DFT results

TaV5 (space group P-3m1) by DFT-PBEsol => volume 13.8 Å³/atom
KRbLiVTe4 (space group I-4) by PET-MAD-S 1.6+D3(BJ) (machine-learned potential) => lowest optical phonon at the zone centre (negative if imaginary) 24.63 cm⁻¹
KAg2AsCl6 (space group R-3) by DFT-r2SCAN => density 3.133 g/cm³, mean distance to the nearest neighbour 2.617 Å, lattice constant a 6.759 Å, lattice constant c 21.80 Å, mean distance from the As site to its 6 nearest neighbours 2.517 Å
rhombohedral MgSe (space group #160), -1.6% uniaxial strain along [1-100] by DFT-r2SCAN => lattice constant a 4.167 Å, lattice constant c 30.81 Å, density 3.292 g/cm³, mean distance to the nearest neighbour 2.561 Å, shortest distance from Se to its first shell of neighbours 2.560 Å, longest distance from Se to its first shell of neighbours 2.576 Å [experiment: unstrained MgSe (cubic): density 4.2 g/cm³]
monoclinic TiAu₄Ag (space group #12), on the lattice of HfAu4Ag by LDA (VWN) => density of states within about 0.2 eV of the Fermi level 0.670 states/eV per atom
monoclinic NbTiSiGe₃ (space group #5) by SCAN (remark: doubtful: it includes the strain energy of another functional's geometry) => formation energy -0.44 eV/atom
monoclinic Zr₂V₂CN₃ (space group #6) by HISS => density of states within about 0.2 eV of the Fermi level 0.157 states/eV per atom
AgSbF4 (space group P4/mmm) by DFT-PBEsol => elastic constant C33 114.1 GPa, elastic constant C44 15.50 GPa, Poisson's ratio (Hill average) 0.365, longitudinal speed of sound in a polycrystal 4.485 km/s, transverse speed of sound in a polycrystal 2.066 km/s, elastic Debye temperature 285.1 K
cubic InAl₃Sb₄ (space group #215), at 3 GPa by DFT-r2SCAN => lattice constant a 6.167 Å, density 4.834 g/cm³, mean distance to the nearest neighbour 2.657 Å, shortest distance from In to its first shell of neighbours 2.760 Å, longest distance from In to its first shell of neighbours 2.760 Å, change in volume -4.948 %
Nd3SrN (space group Pm-3m) by DFT-HSE06 (remark: doubtful: the cells may be in different spin or electronic states, so their differences needn't come from the stated change) => volume 28.6 Å³/atom
Ti2Bi (space group I4/mmm), +3% biaxial strain in the (100) plane by DFT-HSE06 => lowest optical phonon at the zone centre (negative if imaginary) 65.32 cm⁻¹
trigonal InAl₃P₃Bi (space group #156), at 3 GPa by DFT (LDA) => volume 22.6 Å³/atom
CaPdF6 (space group Fm-3m) by DFT-r2SCAN => formation energy -2.51 eV/atom
tetragonal Ta₂SiP (space group #99) by PET-OMat-S (machine-learned potential) (remark: without LO-TO splitting) => highest zone-center phonon 334 cm-1
trigonal LiMgTeI (space group #156) by DFT-PBEsol => lowest optical phonon at the zone centre (negative if imaginary) 36.80 cm⁻¹, mean electronic relative permittivity 5.169, long-wavelength refractive index (mean over directions) 2.274, birefringence (extraordinary less ordinary index) -0.036
Ta2Ru3IrAl2 (space group P4mm) by DFT-HSE06 => calculated band gap 0.00 eV